DFT results

| Crystal | Case | Theory | Remark | O 1s core ionization energy (relative to the vacuum level of the surface with no adsorbate, calibrated using one experimental peak) [eV] | O 1s core-level shift with respect to the substrate line [eV] |
|---|---|---|---|---|---|
| hydroxyl-covered monoclinic HfO2(-111) with OH densities of 2.3 nm⁻² (terminal) and 2.3 nm⁻² (bridging) | surface O atom (bonded to 3 Hf, and to Ga of the adsorbate; 1.4 Å below the adsorbate-free surface's top heavy atom) beside the adsorbed product of the step O-H* + Ga(NMe2)3 → O-Ga(NMe2)2* + HNMe2, adsorbed at an areal density of 0.76/nm² | HSE06 ΔSCF on r2SCAN+rVV10 geometries | its lab check passed, but had no case like this; the product may have lower forms | 535.24 | 0.04 |